Simulation summary

LAK predicts that Mn2OS [P-6m2] (at 10 GPa) (remark: doubtful) has a mean atomic volume of 14 Å³/atom.